| compound | symmetry | system | method | remark | principal component of A(¹⁷⁷Hf) with the smallest absolute value [MHz] | ¹⁷⁷Hf A-tensor eigenvalue of intermediate magnitude [MHz] | ¹⁷⁷Hf HFC principal value A_ii (greatest in magnitude) [MHz] |
|---|---|---|---|---|---|---|---|
| monoclinic HfO2 | P21/c, no. 14 | arsenic on the oxygen site (As_O), charge +2, spin 1/2, on the O site with 3 Hf at a mean 2.08 Å, about C1 symmetry, nucleus: Hf with 6 O at 2.04 to 2.19 Å and 1 As at 2.56 Å, 2.56 Å from the atom with the most spin | HSE06 hybrid DFT | this charge is never the stable one; the isotropic part lacks core polarization | 11.8 | 13.2 | 27.7 |